Simulation summary

According to r²SCAN, harmonic, CaZrAs₂ (R3̄m) has a frequency of the lowest-lying optic mode at the Brillouin-zone centre (r²SCAN, imaginary taken as negative) of 129 cm-1, a highest Γ-point phonon frequency without LO-TO splitting (r2SCAN) of 230 cm-1, a lowest cell-doubling phonon frequency (r2SCAN, negative if imaginary) of 64 cm-1, a largest imaginary phonon frequency (r2SCAN, given as negative, 0 if none) of 0 cm-1, a highest frequency in the r²SCAN phonon dispersion of 246 cm-1 and a mean phonon wavenumber at the r²SCAN level of 161 cm-1.